DFT results

When monoclinic Er₃NiSi₃ in #12 is calculated with r²SCAN, the single-crystal elastic constant C11 is 207 GPa, the single-crystal elastic constant C12 is 62.5 GPa, the single-crystal elastic constant C13 is 44.6 GPa, the single-crystal elastic constant C22 is 200 GPa, the single-crystal elastic constant C23 is 69.8 GPa and the single-crystal elastic constant C33 is 200 GPa.